{"compound": "IrCoGeSi", "space_group": "Pmn21, No. 31", "method": "optB86b-vdW", "DOS near E_F (about ±0.2 eV) [states/eV per atom]": 0.756}
{"compound": "ScAgS2", "space_group": "P-3m1", "method": "BEEF-vdW", "ΔH_f [eV atom⁻¹]": -1.28}
{"compound": "ScPd2In2", "space_group": "P-3m1, No. 164", "method": "DFT-PBEsol", "compression modulus [GPa]": 110}
{"compound": "Hf4RhZn", "space_group": "P4/mmm, No. 123", "system": "+2% biaxial strain in the (001) plane", "method": "MACE-MPA-0 (machine-learned potential)", "volume [Å^3/atom]": 19.5}
{"compound": "MgScTiCSn", "space_group": "Pmmm, No. 47", "system": "+0.75% uniaxial strain along [010]", "method": "HSE03", "volume [Å^3/atom]": 16.8}
{"compound": "Y3GaN", "space_group": "Pm-3m, No. 221", "method": "DFT-r2SCAN", "unit-cell parameter a [Å]": 4.737, "density [g/cm^3]": 5.476, "mean nearest-neighbor separation [Å]": 2.565, "average nearest-neighbor distance around Ga (CN = 12) [Å]": 3.349}
{"compound": "TaNbW2C3", "space_group": "R3m", "method": "r²SCAN+SOC", "ΔH_f [eV atom⁻¹]": -0.23}
{"compound": "Rb2AuCuSe2", "space_group": "C2/m, No. 12", "system": "on the lattice of Cs2AuCuSe2", "method": "DFT-PBEsol", "remark": "without LO-TO splitting", "ω_max(Γ) [1/cm]": 308}
{"compound": "PbZn3TeSSe2", "space_group": "Cm, No. 8", "method": "PBEsol+D3(BJ)", "calculated E_g^dir [eV]": 1.640}
{"compound": "Ba2LaNbO6", "space_group": "R-3", "system": "+1.6% biaxial strain in the (0001) plane, other dimensions held", "method": "GAM", "average electronic part of the relative permittivity": 4.810, "n_∞ (orientational average)": 2.193, "n_e − n_o": -0.022}
{"compound": "SrTiCl6", "space_group": "R-3m, No. 166", "method": "PET-MAD-S 1.6 (machine-learned potential)", "lowest Γ-point phonon frequency excluding acoustic modes (imaginary reported as negative) [1/cm]": -28.77}
{"compound": "TiW3S5Te3", "space_group": "P3m1", "method": "DFT-PBEsol", "calculated bandgap energy [eV]": 0.00}